Compound, System, Theory, Remark, Frozen-fragment dissociation energy for loss of neutral HfF [eV]
"reconstructed clean m-HfO2(001) surface, subsequently with O exchanged for 2 F (8.5 per nm²)", "recoil ejection of HfF from the surface, HfF pushed outward along the surface normal as a whole, 1 Hf-O and 5 Hf-F bonds to the substrate, Hf 1.57 Å under the highest atom, 1.06 nm² surface cell, 0 K", r2SCAN meta-GGA, not checked against measurements, 21.46